clean (100) face of TiN versus amorphous Si3N4 carrying 4.3 NH2 and 4.3 NH groups per square nanometer, initial uptake of bis(ethylcyclopentadienyl)ruthenium after the inhibitor trichloro(propyl)silane (100 Pa; a layer with a one-molecule gap in each cell wherever it stays), precursor pressure of 10 Pa by transition-state theory on optB88-vdW//r²SCAN+rVV10 (no better than guessing on published processes) (remark: r2SCAN+rVV10 missed its lab check on sticking probabilities; first steps on ideal surfaces, not a film's selectivity; one patch of a glass that a learned potential made; the slab has a lower form; this approach missed its lab check on selectivity; uptake on TiN(100) may be too low) → log10 of the uptake rate on TiN(100) over that on Si3N4 (150 °C) 36.2